3R-MoS2 [R3m], sheet, 5 layers
functional: DFT-HSE06
theoretical direct band gap: 2.052 eV

Zr₃SnS₈ [P3̄m1]
functional: r²SCAN+rVV10
ΔHf: -1.51 eV per atom

α-Ta2C [P-3m1], N substituting for C, 1 in 9
functional: DFT (LDA)
average DOS within approximately ±0.4 eV of the Fermi level: 0.283 states/eV per atom

V₂FePd [P4/mmm]
functional: PET-OMat-S (machine-learned potential)
C44: 78.30 GPa
Poisson's ratio (Voigt–Reuss–Hill average): 0.353
isotropic aggregate VP: 5.763 km s⁻¹
polycrystalline transverse sound velocity: 2.744 km s⁻¹
Debye temperature from elastic wave velocities: 390.8 K

KAg₂SbS₄ [I4̄2m], Mn substituting for Ag, on 1 of 8 sublattice sites
functional: DFT-HSE06
largest on-site spin moment: 4.396 Bohr magnetons

ordered W₀.₅Mo₀.₅O₃ [P4cc]
functional: revPBE
remark: doubtful: it includes the strain energy of another functional's geometry
ΔHf: -1.88 eV per atom

Pb6S5Se [C2/m]
functional: DFT-PBEsol
a-axis length: 7.261 Å
length of lattice vector b: 12.58 Å
c-axis length: 7.263 Å
D_calc: 7.872 g/cm3
⟨dNN⟩: 2.941 Å
conventional unit cell angle β: 109.5 degrees

Ta₃Nb₄VC₆N₂ [Cm]
functional: DFT-r2SCAN
avg. distance from N to its 6 NNs: 2.226 Å
avg. distance from C to its 6 NNs: 2.248 Å

Ni2CuZn [Fm-3m], (110) surface, 6.0 Å film
functional: DFT-PBEsol
theoretical band-gap energy: 0.00 eV

Hf₃S₃TeSe₂, sheet
functional: revTPSS
E_vac − E_VBM: 5.50 eV

SnGeS2 [Pmc21], sheet, 2 layers
functional: rev-vdW-DF2
remark: doubtful
E_vac − E_VBM: 5.16 eV

orthorhombic palladium monogermanide (001), 6.3 Å slab
functional: DFT-PBE
WF: 4.36 eV

rutile hafnium dioxide (001), 4.9 Å slab
functional: DFT-PBE
⟨dNN⟩: 1.999 Å
slab thickness between the outermost nuclei: 3.088 Å
shortest interatomic distance: 1.979 Å

wurtzite magnesium telluride (101̄0), 15.8 Å slab
functional: SCAN
E_vac − E_VBM: 6.06 eV

RhPt (110) [P4/mmm], 3.8 Å slab
functional: MACE-MPA-0 (machine-learned potential)
surface energy per unit area: 2.08 J/m^2

GaBAl₂As₂Sb₂ (010) [Cm], 6.0 Å slab
functional: DFT-PBEsol
surface energy per unit area: 0.70 J/m^2

ordered Sn₀.₁₂₅Si₀.₃₇₅Ge₀.₅ [R3m], neutral Ge vacancy (site 2 of 4), 32-atom cell, μi = μi(pure element)
functional: revPBE
remark: doubtful: it includes the strain energy of another functional's geometry
defect formation energy: 2.29 eV

TiHfCN [I4̄m2], Bi substituting for Ti, on 1 of 8 sublattice sites
functional: AM05
average DOS within approximately ±0.4 eV of the Fermi level: 0.268 states/eV per atom

Fe₂Ni [I4/mmm], -0.5% biaxial strain in the (001) plane
functional: r²SCAN+rVV10
average DOS within approximately ±0.4 eV of the Fermi level: 0.583 states/eV per atom
DOS spin polarization near EF: -51.24 %
largest on-site spin moment: 2.681 Bohr magnetons

Ge₄Si₃C (112̄0) [P3m1], 5.7 Å slab
functional: PET-OMAD-S (machine-learned potential)
surface energy per unit area: 0.86 J/m^2

Ag₂SiTeO₆ [R3]
functional: DFT-PBE
theoretical largest gap near EF: 0.677 eV
theoretical energy gap between occupied and unoccupied states: 0.506 eV

PtZnSn₂ [P3̄m1]
functional: PET-OMAD-S (machine-learned potential)
minimum optical phonon frequency ω_min at the Γ point (imaginary modes negative): 74.36 cm-1

ordered Si₁.₅Ge₁.₅N₄ [C2]
functional: GLLB-SC
remark: doubtful
hole effective mass mh* harmonically averaged over directions: 1.520 m_0

niobia (Nb₂O₅) [Pmmn], (010) slab, 19.3 Å slab
functional: DFT-PBEsol
E_vac − E_VBM: 5.82 eV
lab value: Nb2O5 (phase not stated): ionisation energy = 7.79 eV